Computed values

Crystal, Space group, Method, Result
KFe2F7, Cmc21, r2SCAN+U, formation energy -2.74 eV atom⁻¹
half-Heusler LiAuSb, -, r²SCAN, calculated bandgap energy 0.00 eV
TlSnS2, P-3m1, linear response in PBEsol, electron-phonon coupling parameter λel-ph 1.33
SrCu2, P6/mmm, "PET-OMAD, Reuss's bound at 300 K, on a structure that the potential relaxed and DFT didn't", Reuss bulk modulus at 300 K from a machine-learning interatomic potential 37.9 GPa